First-principles data

Compound, Symmetry, System, Functional, Remark, Result
C₂₂H₂₄S₂, P1̄, at 1.5 GPa, SOGGA, doubtful, electron band mass 4.46 mₑ
Lu₃InO₆, R3̄, -, PBEsol, doubtful, harmonic average of the effective mass of holes over crystal directions 2.665 mₑ